First-principles data

* Hf-for-Si substitution at one site 4.5 Å below the Si-terminated hexagonal MoSi2(10-11) surface: rev-vdW-DF2 z(Hf) − z(top atoms of clean surface) -4.48 Å, Hf displacement from the ideal lattice site 0.08 Å, Hf–Mo NN distance 2.67 Å, Hf–Si NN distance 2.69 Å, net Bader charge of Hf 1.18 e, maximum displacement of the host atoms 0.20 Å